Simulation summary

| compound | system | theory | remark | energy change on adsorption of the intact molecule (negative if bound) [eV] |
|---|---|---|---|---|
| methylated amorphous SiO2 (a model of SiOCH), with 2.8 Si-CH3 and 1.4 OH per nm² | dicarbonyl(cyclopentadienyl)(ethyl)ruthenium adsorbed on a full inhibitor layer of acetic acid (bound by AcOH + OH* → C2H3O2* + H2O; 0.7 per nm²), 1.45 nm² cell | HSE06-D3(BJ)//r2SCAN+rVV10 | not checked against measurements; one patch of a glass that a learned potential made; the slab may have a lower form | -0.67 |
| bare Ru(0001) | isopropoxodimethylaluminium adsorbed on a full inhibitor layer of (dimethylamino)trimethylsilane (bound by SiMe3(NMe2) → SiC5H14N* + ½ H2; 1.9 per nm²), 1.57 nm² cell | rev-vdW-DF2//r2SCAN+rVV10 | not checked against measurements; the inhibitors move aside, over an unknown barrier | -0.83 |
| bare tungsten(110) | tetrakis(dimethylamido)hafnium adsorbed on a full inhibitor layer of 3-hexyne (bound by hexyne → C6H9* + ½ H2; 3.4 per nm²), 1.48 nm² surface unit cell | rev-vdW-DF2//r2SCAN+rVV10 | not checked against measurements | -0.62 |
| amorphous HfO₂ with 6.7 OH/nm² | tricarbonyl(trimethylenemethane)ruthenium adsorbed on a full inhibitor layer of aniline (bound by aniline + OH* → C6H6N* + H2O; 4.2 per nm²), less one molecule per cell,, 1.19 nm² surface unit cell | HSE06-D3(BJ)//r2SCAN+rVV10 | not checked against measurements; one patch of a glass that a learned potential made | -0.54 |
| amorphous Si₃N₄ with 4.3×10¹⁴ cm⁻² NH₂ and 4.3×10¹⁴ cm⁻² NH | tricarbonyl(trimethylenemethane)ruthenium adsorbed, 1.16 nm² surface unit cell | rev-vdW-DF2//r2SCAN+rVV10 | not checked against measurements; one patch of a glass that a learned potential made; the slab has a lower form | -0.58 |
| bare TiN(100) | MoF6 adsorbed on a full inhibitor layer of butylphosphonic acid (bound by BuPO3H2 → PC4H10O3* + ½ H2; 5.6 per nm²), 1.78 nm² cell | rev-vdW-DF2//r2SCAN+rVV10 | not checked against measurements; the adsorbed precursor is ionized, so this holds only at about one per cell | -0.96 |
| bare copper(111) | RuO4 adsorbed on a full inhibitor layer of 2,2,6,6-tetramethyl-3,5-heptanedione (enol) (bound by Hthd → C11H19O2* + ½ H2; 1.3 per nm²), less one molecule per cell,, 1.48 nm² surface unit cell | optB88-vdW//r2SCAN+rVV10 | not checked against measurements; a better pose may have been missed; the inhibitors move aside, over an unknown barrier | -3.07 |
| amorphous Al2O3 with 7.2 OH per nm² | MoO2Cl2 adsorbed on a full inhibitor layer of butyl(dimethylamino)dimethylsilane (bound by SiMe2(nBu)(NMe2) + H* → SiC6H15* + C2H7N; 2.7 per nm²), 1.11 nm² cell | optB88-vdW//r2SCAN+rVV10 | not checked against measurements; one patch of a glass that a learned potential made; the slab has a lower form | -0.57 |
| bare molybdenum(110) | MoO2Cl2 adsorbed on a full inhibitor layer of ethanol (bound by EtOH → C2H5O* + ½ H2; 5.9 per nm²), less one molecule per cell,, 1.54 nm² surface unit cell | r2SCAN+rVV10 | not checked against measurements; the reference layer relaxed to a lower form | -4.48 |
| amorphous Ta₂O₅ with 4.7 OH/nm² | HfCl4 adsorbed on a full inhibitor layer of acetic acid (bound by AcOH + OH* → C2H3O2* + H2O; 3.9 per nm²), less one molecule per cell,, 1.27 nm² surface unit cell | HSE06-D3(BJ)//r2SCAN+rVV10 | not checked against measurements; one patch of a glass that a learned potential made; the slab has a lower form | -2.15 |